Simulation summary

Compound & Space group & System & Functional & Remark & Result \\
\hline
rhombohedral Sc$_{4}$Au$_{3}$In & R$\bar{3}$m & under biaxial strain of +2% in the (10$\bar{1}$0) plane & DFT-PBEsol & - & volume 20.0 Å³/atom \\
LiFe2IO6 & R3 & - & r2SCAN+rVV10 & - & volume 11.2 Å³/atom \\
PtCu5 & P2/m & - & DFT-r2SCAN & - & volume 12.2 Å³/atom \\
cubic Co$_{3}$Ge & Pm$\bar{3}$m & - & DFT-r2SCAN & doubtful & density 8.940 g/cm³ \\